DFT results

Crystal	Method	Remark	Hole barrier [eV]
crystalline AlNb on amorphous Al2O3 with 4.5 O/nm² between them	r²SCAN with HSE06 band edges	a learned potential made the glass; doubtful	4.32